Calculated properties

Within r²SCAN+U, Li3MgNi3RuO8 (Cmm2) is found to have a net magnetization of 0.0 μ_B/atom. Within HSE06 hybrid DFT, LiCa2Mn2P3 (Cmcm) is found to have a net magnetization of 0.0 μ_B/atom. Within r2SCAN meta-GGA, Co3Zn (Fm-3m) is found to have a net magnetization of 1.3 μ_B/atom. Within r2SCAN meta-GGA, FeSi-type RuSi (P213) is found to have a net magnetization of 0.0 μ_B/atom. Within r²SCAN+U, MnFeVF6 (C2) is found to have a net magnetization of 0.7 μ_B/atom. Within r²SCAN+U, BaPbCr2O5 (P2_1) is found to have a net magnetization of 0.0 μ_B/atom. Within r2SCAN meta-GGA, GaRuO3 (R32) is found to have a net magnetization of 0.0 μ_B/atom. Within r2SCAN meta-GGA, AgMg2(PO4)2 (P-1) (remark: the magnetic order is undecided) is found to have a net magnetization of 0.0 μ_B/atom. CdAlGeAs3 (P4/nmm) was studied in r²SCAN+rVV10, where its net magnetization equals 0.0 μ_B/atom. ScZrMn3Ga (P63mc) was studied in r2SCAN meta-GGA, where its net magnetization equals 0.0 μ_B/atom. Within r2SCAN meta-GGA, Sr3La2As4 (P1) is found to have a net magnetization of 0.0 μ_B/atom. Within r²SCAN+U, CuCd4O5 (C2/m) (remark: the magnetic order is undecided) is found to have a net magnetization of 0.1 μ_B/atom. Zn3AlCrN4 (Pmn2_1) was studied in r2SCAN meta-GGA (remark: the magnetic order is undecided), where its net magnetization equals 0.1 μ_B/atom. Ag2Pd3Se4 (P2_1/c) was studied in r2SCAN meta-GGA, where its net magnetization equals 0.0 μ_B/atom. Within r2SCAN meta-GGA, Zr2TiO6 (Pc) is found to have a net magnetization of 0.0 μ_B/atom. Within r2SCAN meta-GGA, GaV2O6 (P21/c) is found to have a net magnetization of 0.1 μ_B/atom.